DFT results

We ran r2SCAN on CaZn7O8 in P3m1 and found that its average ħω_LO is 69 meV.
When free carriers (electrons) in SrCuScSe3 in #11 is calculated with HSE06 + SOC, the 300 K Seebeck coefficient when doped to 1e+18 carriers per cubic centimeter is -499 μV/K, the 300 K Seebeck coefficient when doped to 1e+19 carriers per cubic centimeter is -300 μV/K, the 300 K Seebeck coefficient when doped to 1e+20 carriers per cubic centimeter is -108 μV/K and the 300 K Seebeck coefficient when doped to 1e+21 carriers per cubic centimeter is -14 μV/K.
We ran r2SCAN+rVV10 and r2SCAN on TiP2Se6 in #146 and found that its C11 is 62.6 GPa, its C12 is 19.5 GPa, its C13 is 2.3 GPa, its C33 is 26.7 GPa, its C44 is 7.4 GPa and its C14 is -0.4 GPa.
We ran r2SCAN on beta-strontium aluminate in #173 and found that its single-axis rms displacement u_rms (Sr, 298 K) is 0.097 Å, its single-axis rms displacement u_rms (Al, 298 K) is 0.075 Å and its single-axis rms displacement u_rms (O, 298 K) is 0.106 Å.